Simulation summary

| formula | space group | system | theory | r2SCAN molecular adsorption energy of H2 [eV] |
|---|---|---|---|---|
| orthorhombic CsIr3O6(001) surface | Cmcm | - | r²SCAN | -0.10 |
| Rh2SnTe | P21/c | (100) surface | r²SCAN | -0.14 |
| Ni3GeBi | P-6m2 | (0001) surface | r²SCAN | -0.56 |
| CsTa2WTe2S4 | Amm2 | (100) surface | r²SCAN | -0.07 |